Calculated properties

Calculations on Sc3CoIn2 (P4/mmm) (at 5 GPa) with TASK yield a density of states within about 0.2 eV of the Fermi level of 0.358 states/eV per atom and a spin polarisation near the Fermi level of -20.21 %. With HSEsol, we obtain for CrMoC2 (P-6m2) a bulk modulus of 405 GPa.